First-principles data

[DFT (PBEsol)] F6 Mo1 Pb1 in I4/m, no. 87: volume = 20.4 Å³ per atom